{"formula": "YMnC2", "sg": "P63/mmc", "xc": "r²SCAN", "volume [Å³ per atom]": 12}
{"formula": "CaTe₂", "sg": "I4/mcm", "xc": "r2SCAN+rVV10", "⟨V_Bader⟩(Ca) [Å^3]": 14.7, "⟨V_Bader⟩(Te) [Å^3]": 39.1}
{"formula": "Au₄Ba₂Bi₃In", "sg": "P-4m2", "xc": "r2SCAN+rVV10", "(ρλ)_max (worst transport axis) [×10⁻¹⁶ Ω m²]": 64.5}
{"formula": "C₅H₆N₃Br", "sg": "P-1", "xc": "r2SCAN + SOC", "spin-splitting energy ΔE (VB) [meV]": 0.00, "linear spin-splitting coefficient for holes [eV Å]": 0.00, "conduction band spin-splitting energy [meV]": 0.00, "spin-splitting coefficient αCB [eV Å]": 0.00}
{"formula": "B2 ScMg", "sg": "Pm-3m", "xc": "r²SCAN", "d ln M/d ln V": 1.18, "hydrostatic bulk modulus [GPa]": 51.8}
{"formula": "MgInGa2", "sg": "Cmcm", "xc": "r²SCAN", "absorption cross section per particle volume (C_abs/V) for a small sphere immersed in water, 400 to 700 nm [μm²/μm³]": 5.6, "absorption cross section per particle volume (C_abs/V) for a small sphere immersed in water, 700 to 1350 nm [μm²/μm³]": 2.5}
{"formula": "Au₉Ni₄Zr₁₁", "sg": "Cmmm", "xc": "r²SCAN", "average net Bader charge per Zr atom [e]": 1.58, "average net Bader charge per Ni atom [e]": -1.07, "average net Bader charge per Au atom [e]": -1.46}
{"formula": "AsCu₈", "sg": "I4/mmm", "xc": "r²SCAN", "reflectance at 450 nm [%]": 58, "reflectance at 550 nm [%]": 59, "reflectance at 633 nm [%]": 70, "reflectance at 650 nm [%]": 73}